1. triclinic Al3In3PAs5 (space group P1): HSE06 excess enthalpy over a mechanical mixture of R3 In6PAs5 and R3 Al6PAs5 11.49 meV atom⁻¹